LAK on r2SCAN geometries predicts that an O atom (bonded to 2 In and 2 Zn; 3.26 Å from the defect) at an O vacancy (charge 0; the missing O was bonded to 5 Zn; nearest metals Zn at 1.7 Å, Zn at 1.8 Å, Zn at 2.0 Å, Zn at 2.1 Å and Zn at 2.5 Å) in amorphous In-Zn oxide (In:Zn = 1:2) (remark: such values missed their lab check; a learned potential made the glass; it may ionize in a larger cell) has an electric quadrupole coupling constant C_Q of the O-17 nucleus of -2.12 MHz.

LAK on r2SCAN geometries predicts that an O atom (bonded to 4 In; 3.71 Å from the defect) at an O vacancy holding two H (charge +2; as one H on metal and a hydroxyl; the missing O was bonded to 2 In and 2 Zn; nearest metals Zn at 2.2 Å, In at 2.2 Å, Zn at 2.3 Å, In at 2.6 Å and In at 2.9 Å) in amorphous In-Zn-O with In:Zn = 2:1 (remark: such values missed their lab check; a learned potential made the glass; includes a lasting rearrangement of the glass) has an electric quadrupole coupling constant C_Q of the O-17 nucleus of 2.04 MHz.

HSE06 on r2SCAN geometries predicts that an O atom (bonded to 3 Ga and 1 Zn; to 2 Ga and 1 Zn without the defect; 3.43 Å from the defect) at interstitial H (charge -1; as a hydroxyl; nearest metals Ga at 2.4 Å, Ga at 2.5 Å, Ga at 2.6 Å, Ga at 3.0 Å and In at 3.1 Å) in amorphous 1:4:1 indium-gallium-zinc oxide (remark: such values missed their lab check; a learned potential made the glass; metals trap two of the electrons, and in HSE06 such forms are almost never as stable as charge +1) has an electric quadrupole coupling constant C_Q of the O-17 nucleus of -2.41 MHz.

HSE06 on r2SCAN geometries gives an O atom (of a hydroxyl; neighbours Ga at 2.04 Å (which has 5 O), In at 2.19 Å (6 O), In at 2.27 Å (4 O); H at 0.983 Å; 0.98 Å from the defect) at interstitial H (charge -1; as a hydroxyl; nearest metals Ga at 2.5 Å, Ga at 2.6 Å, Ga at 2.6 Å, In at 2.8 Å and In at 2.8 Å) in amorphous 3:2:1 indium-gallium-zinc oxide (remark: such values missed their lab check; a learned potential made the glass; it may ionize in a larger cell; metals trap two of the electrons, and in HSE06 such forms are almost never as stable as charge +1; includes a lasting rearrangement of the glass) an electric quadrupole coupling constant C_Q of the O-17 nucleus of -5.05 MHz and an asymmetry parameter η of the electric field gradient tensor of 0.37.

LAK on r2SCAN geometries gives an O atom (bonded to 1 In and 2 Ga; 3.54 Å from the defect) at interstitial H (charge +1; as a hydroxyl; nearest metals Ga at 2.4 Å, Ga at 2.6 Å, Ga at 2.9 Å, Ga at 2.9 Å and In at 3.1 Å) in amorphous In-Ga oxide (In:Ga = 1:5) (remark: such values missed their lab check; a learned potential made the glass; includes a lasting rearrangement of the glass) an electric quadrupole coupling constant C_Q of the O-17 nucleus of 2.04 MHz.

r²SCAN predicts that an O atom (of a hydroxyl; neighbours Ga at 1.89 Å (which has 4 O), Ga at 1.89 Å (3 O); H at 0.973 Å; 0.97 Å from the defect) at an O vacancy holding two H (charge +2; as one H on metal and a hydroxyl; the missing O was bonded to 3 Ga; nearest metals Ga at 1.8 Å, Ga at 2.0 Å, Ga at 2.2 Å, Ga at 3.1 Å and Zn at 3.6 Å) in amorphous Ga-Zn-O with Ga:Zn = 5:1 (remark: such values missed their lab check; a learned potential made the glass) has an electric quadrupole coupling constant C_Q of the O-17 nucleus of 8.14 MHz and an asymmetry parameter η of the electric field gradient tensor of 0.53.

LAK on r2SCAN geometries gives an O atom (bonded to 3 In; to 4 In without the defect; 3.93 Å from the defect) at interstitial H (charge -1; as H on metal; nearest metals In at 1.9 Å, In at 2.0 Å, In at 2.6 Å, In at 3.2 Å and In at 3.5 Å) in amorphous In-Zn oxide (In:Zn = 1:1) (remark: such values missed their lab check; a learned potential made the glass; usually not the lowest form at this charge) an electric quadrupole coupling constant C_Q of the O-17 nucleus of 2.92 MHz.

LAK on r2SCAN geometries gives an O atom (of a hydroxyl; neighbours Ga at 1.92 Å (which has 4 O), In at 2.13 Å (6 O); H at 0.976 Å; 0.98 Å from the defect) at interstitial H (charge +1; as a hydroxyl; nearest metals Ga at 2.5 Å, In at 2.6 Å, Ga at 2.7 Å, Ga at 2.8 Å and In at 3.2 Å) in amorphous In-Ga-O with In:Ga = 1:2 (remark: such values missed their lab check; a learned potential made the glass) an electric quadrupole coupling constant C_Q of the O-17 nucleus of 6.73 MHz and an asymmetry parameter η of the electric field gradient tensor of 0.87.

HSE06 on r2SCAN geometries predicts that an O atom (bonded to 1 Ga and 3 Zn at 1.83 to 2.09 Å) in amorphous Ga-Zn oxide (Ga:Zn = 1:1) (defect-free, quenched sample 6) (remark: such values missed their lab check; a learned potential made the glass) has an electric quadrupole coupling constant C_Q of the O-17 nucleus of -3.50 MHz.

LAK on r2SCAN geometries predicts that an O atom (bonded to 2 In, 1 Ga and 1 Zn; 3.50 Å from the defect) at an O vacancy with one H 2.7 Å away (charge -1; as H on metal; the missing O was bonded to 1 In, 1 Ga and 1 Zn; the metals nearest to the vacant site are Zn at 1.8 Å, In at 1.8 Å, In at 2.8 Å, In at 2.9 Å and Ga at 3.1 Å) in amorphous 4:2:3 indium-gallium-zinc oxide (remark: such values missed their lab check; a learned potential made the glass; metals trap two of the electrons, and in HSE06 such forms are almost never as stable as charge +1) has an electric quadrupole coupling constant C_Q of the O-17 nucleus of 3.05 MHz.

LAK on r2SCAN geometries predicts that an O atom (neighbours Ga at 2.04 Å (which has 5 O), In at 2.19 Å (4 O), In at 2.20 Å (4 O), In at 2.21 Å (5 O); 2.54 Å from the defect) at an O vacancy with one H 2.5 Å away (charge -1; as H on metal; the missing O was bonded to 4 In; the metals nearest to the vacant site are In at 1.9 Å, In at 2.0 Å, In at 2.0 Å, In at 2.4 Å and In at 3.7 Å) in amorphous 4:1:1 indium-gallium-zinc oxide (remark: such values missed their lab check; a learned potential made the glass; the structure isn't a minimum in HSE06; it may ionize in a larger cell; metals trap two of the electrons, and in HSE06 such forms are almost never as stable as charge +1; includes a lasting rearrangement of the glass) has an electric quadrupole coupling constant C_Q of the O-17 nucleus of -2.53 MHz and an asymmetry parameter η of the electric field gradient tensor of 0.24.

LAK on r2SCAN geometries predicts that an O atom (bonded to 4 Zn; 2.81 Å from the defect) at an O vacancy (charge +2; the missing O was bonded to 4 Zn; nearest metals Zn at 1.9 Å, Zn at 2.0 Å, Zn at 2.1 Å, Zn at 2.9 Å and Zn at 3.3 Å) in amorphous In-Zn-O with In:Zn = 1:5 (remark: such values missed their lab check; a learned potential made the glass) has an electric quadrupole coupling constant C_Q of the O-17 nucleus of 2.47 MHz.

LAK on r2SCAN geometries gives an O atom (bonded to 2 In and 1 Ga; 3.69 Å from the defect) at an O vacancy with one H 4.2 Å away (charge -1; as H on metal; the missing O was bonded to 2 In, 1 Ga and 1 Zn; the metals nearest to the vacant site are In at 1.6 Å, In at 2.0 Å, Zn at 2.2 Å, Ga at 3.3 Å and Ga at 3.4 Å) in InGaZnO4 in the amorphous state (remark: such values missed their lab check; a learned potential made the glass; metals trap two of the electrons, and in HSE06 such forms are almost never as stable as charge +1; the sign means little, as η is near 1) an electric quadrupole coupling constant C_Q of the O-17 nucleus of -3.68 MHz.

r²SCAN gives an O atom (bonded to 3 In; to 4 In without the defect; 2.73 Å from the defect) at an O vacancy holding one H (charge -1; as H on metal; the missing O was bonded to 4 In; nearest metals In at 1.7 Å, In at 2.3 Å, In at 2.4 Å, In at 2.7 Å and In at 3.2 Å) in amorphous In-Ga-O with In:Ga = 3:1 (remark: such values missed their lab check; a learned potential made the glass; it may ionize in a larger cell; metals trap two of the electrons, and in HSE06 such forms are almost never as stable as charge +1; the sign means little, as η is near 1) an electric quadrupole coupling constant C_Q of the O-17 nucleus of -2.95 MHz and an asymmetry parameter η of the electric field gradient tensor of 0.95.

HSE06 on r2SCAN geometries gives an O atom (bonded to 4 In at 2.12 to 2.33 Å) in amorphous In-Ga-O with In:Ga = 1:1 (no defects, quench #6) (remark: such values missed their lab check; a learned potential made the glass) an electric quadrupole coupling constant C_Q of the O-17 nucleus of 0.72 MHz.

LAK on r2SCAN geometries gives an O atom (bonded to 1 In and 2 Ga; 2.71 Å from the defect) at an O vacancy (charge +2; the missing O was bonded to 1 In, 2 Ga and 1 Zn; nearest metals In at 2.0 Å, Ga at 2.0 Å, Zn at 2.2 Å, Ga at 2.4 Å and Ga at 3.4 Å) in amorphous 2:3:1 indium-gallium-zinc oxide (remark: such values missed their lab check; a learned potential made the glass; includes a lasting rearrangement of the glass) an electric quadrupole coupling constant C_Q of the O-17 nucleus of 4.59 MHz.

HSE06 on r2SCAN geometries predicts that an O atom (bonded to 2 In and 1 Ga at 1.83 to 2.16 Å) in amorphous 1:2:1 indium-gallium-zinc oxide (no defects, quench #7) (remark: such values missed their lab check; a learned potential made the glass) has an electric quadrupole coupling constant C_Q of the O-17 nucleus of 5.76 MHz.

HSE06 on r2SCAN geometries gives an O atom (bonded to 3 In at 2.01 to 2.11 Å) in In2O3 in the amorphous state (no defects, quench #7) (remark: such values missed their lab check; a learned potential made the glass) an electric quadrupole coupling constant C_Q of the O-17 nucleus of 5.43 MHz.

LAK on r2SCAN geometries gives an O atom (bonded to 3 In and 1 Ga; 3.44 Å from the defect) at interstitial H (charge -1; as H on metal; nearest metals In at 2.0 Å, In at 2.0 Å, Ga at 3.0 Å, Ga at 3.2 Å and In at 3.5 Å) in amorphous In-Ga oxide (In:Ga = 2:1) (remark: such values missed their lab check; a learned potential made the glass; usually not the lowest form at this charge; includes a lasting rearrangement of the glass) an electric quadrupole coupling constant C_Q of the O-17 nucleus of -3.43 MHz.

HSE06 on r2SCAN geometries gives an O atom (bonded to 1 In and 2 Zn; to 1 In, 1 Ga and 1 Zn without the defect; 2.55 Å from the defect) at an O vacancy (charge +2; the missing O was bonded to 1 In, 1 Ga and 2 Zn; nearest metals Ga at 2.0 Å, Zn at 2.1 Å, Zn at 2.5 Å, In at 2.7 Å and Ga at 3.5 Å) in amorphous In-Ga-Zn oxide (In:Ga:Zn = 1:3:2) (remark: such values missed their lab check; a learned potential made the glass; includes a lasting rearrangement of the glass; the sign means little, as η is near 1) an electric quadrupole coupling constant C_Q of the O-17 nucleus of -1.03 MHz.

HSE06 on r2SCAN geometries predicts that an O atom (bonded to 4 Zn; 2.90 Å from the defect) at an O vacancy with one H 2.6 Å away (charge -1; as H on metal; the missing O was bonded to 4 Zn; the metals nearest to the vacant site are Zn at 1.5 Å, Zn at 1.6 Å, Zn at 1.8 Å, Zn at 2.1 Å and Zn at 3.5 Å) in amorphous Ga-Zn-O with Ga:Zn = 1:2 (remark: such values missed their lab check; a learned potential made the glass; metals trap two of the electrons, and in HSE06 such forms are almost never as stable as charge +1) has an electric quadrupole coupling constant C_Q of the O-17 nucleus of 1.91 MHz.

LAK on r2SCAN geometries gives an O atom (bonded to 3 In; 3.94 Å from the defect) at interstitial H (charge +1; as a hydroxyl; nearest metals In at 2.4 Å, Zn at 2.5 Å, Zn at 2.6 Å, In at 2.6 Å and In at 2.6 Å) in amorphous In-Ga-Zn oxide (In:Ga:Zn = 3:1:1) (remark: such values missed their lab check; a learned potential made the glass) an electric quadrupole coupling constant C_Q of the O-17 nucleus of 4.45 MHz.

HSE06 on r2SCAN geometries predicts that an O atom (bonded to 4 Zn; 3.73 Å from the defect) at an O vacancy holding one H (charge +1; as H on metal; the missing O was bonded to 4 Zn; nearest metals Zn at 1.8 Å, Zn at 1.9 Å, Zn at 2.6 Å, Zn at 2.7 Å and Zn at 3.1 Å) in amorphous Ga-Zn-O with Ga:Zn = 1:5 (remark: such values missed their lab check; a learned potential made the glass) has an electric quadrupole coupling constant C_Q of the O-17 nucleus of -2.63 MHz.

HSE06 on r2SCAN geometries predicts that an O atom (bonded to 2 Ga and 1 Zn; 2.78 Å from the defect) at an O vacancy holding two H (charge +2; as one H on metal and a hydroxyl; the missing O was bonded to 2 Ga and 2 Zn; nearest metals Ga at 1.7 Å, Ga at 2.3 Å, Zn at 2.4 Å, Zn at 2.5 Å and Ga at 3.5 Å) in amorphous Ga-Zn-O with Ga:Zn = 2:1 (remark: such values missed their lab check; a learned potential made the glass) has an electric quadrupole coupling constant C_Q of the O-17 nucleus of 4.82 MHz.

LAK on r2SCAN geometries predicts that an O atom (bonded to 1 In and 3 Zn; 3.88 Å from the defect) at interstitial H (charge +1; as a hydroxyl; nearest metals Zn at 2.3 Å, In at 2.5 Å, In at 2.5 Å, In at 2.7 Å and In at 2.8 Å) in amorphous In-Zn oxide (In:Zn = 1:3) (remark: such values missed their lab check; a learned potential made the glass; the sign means little, as η is near 1) has an electric quadrupole coupling constant C_Q of the O-17 nucleus of -2.04 MHz.

r²SCAN gives an O atom (bonded to 3 In; 3.20 Å from the defect) at an O vacancy holding two H (charge 0; as two H on metals; the missing O was bonded to 3 In; nearest metals In at 2.0 Å, In at 2.3 Å, In at 2.5 Å, Zn at 2.9 Å and In at 3.4 Å) in amorphous In-Zn oxide (In:Zn = 5:1) (remark: such values missed their lab check; a learned potential made the glass) an electric quadrupole coupling constant C_Q of the O-17 nucleus of 4.96 MHz and an asymmetry parameter η of the electric field gradient tensor of 0.48.

LAK on r2SCAN geometries gives an O atom (bonded to 1 In and 3 Zn; 2.70 Å from the defect) at an O vacancy holding one H (charge -1; as H on metal; the missing O was bonded to 3 In and 1 Zn; nearest metals In at 2.1 Å, Zn at 2.3 Å, In at 2.4 Å, In at 2.4 Å and In at 3.1 Å) in amorphous In-Ga-Zn oxide (In:Ga:Zn = 1:3:6) (remark: such values missed their lab check; a learned potential made the glass; it may ionize in a larger cell; metals trap two of the electrons, and in HSE06 such forms are almost never as stable as charge +1) an electric quadrupole coupling constant C_Q of the O-17 nucleus of -2.34 MHz.

LAK on r2SCAN geometries predicts that an O atom (bonded to 2 In and 1 Zn; 3.31 Å from the defect) at interstitial H (charge +1; as a hydroxyl; nearest metals In at 2.5 Å, In at 2.5 Å, In at 2.7 Å, Zn at 3.0 Å and In at 3.3 Å) in amorphous In-Ga-Zn oxide (In:Ga:Zn = 2:1:2) (remark: such values missed their lab check; a learned potential made the glass; the sign means little, as η is near 1) has an electric quadrupole coupling constant C_Q of the O-17 nucleus of 4.52 MHz.

r²SCAN gives an O atom (bonded to 2 In and 2 Zn; 2.52 Å from the defect) at an O vacancy holding one H (charge -1; as H on metal; the missing O was bonded to 2 In and 2 Zn; nearest metals Zn at 1.8 Å, In at 1.9 Å, In at 1.9 Å, Zn at 2.5 Å and Zn at 3.1 Å) in amorphous 5:1:6 indium-gallium-zinc oxide (remark: such values missed their lab check; a learned potential made the glass; the structure isn't a minimum in HSE06; metals trap two of the electrons, and in HSE06 such forms are almost never as stable as charge +1) an electric quadrupole coupling constant C_Q of the O-17 nucleus of 1.50 MHz and an asymmetry parameter η of the electric field gradient tensor of 0.24.